Computed values

compound, symmetry, case, method, remark, vertical emission energy if radiative (hole capture at charge 0) [eV], vertical photoionization energy (hole release from charge +1) [eV]
cubic Y2O3, "Ia-3, no. 206", "Al_Y center, yttrium site having 6 oxygen neighbours, mean distance 2.28 Å, excess of spin-up over spin-down worth 1 μB at charge +1 and 0 μB at charge 0", DD-r2SCAN, the host also self-traps holes; such values missed their lab check, 0.37, 3.01